Compound; System; Method; Remark; In 3d5/2 core-level shift with respect to the substrate line [eV]; In 3d5/2 initial-state shift vs. the substrate line [eV]; In 3d5/2 final-state shift vs. the substrate line [eV]
(111)-oriented bixbyite In2O3 with a bare surface; "surface In atom (bonded to 4 O, and to 2 F of the adsorbate; 1.2 Å below the adsorbate-free surface's top heavy atom) beside reacted F2 (split into 2 × F (on In)), θ = 0.56 nm⁻²"; r²SCAN ΔSCF on r²SCAN+rVV10 geometries; "its lab check passed, but had no case like this; other products may be lower"; 0.68; 0.45; 0.23